Simulation summary

We ran PBEsol at r2SCAN's lattice on a B–Ga defect pair ($\mathrm{B_{Si}}$–$\mathrm{Ga_{Si}}$) in alpha-quartz silica (P3$_{2}$21) (C1 geometry, q = -1) and found that its mean separation of the defect's boron atom from 3 neighbouring oxygen atoms is 1.459 angstrom.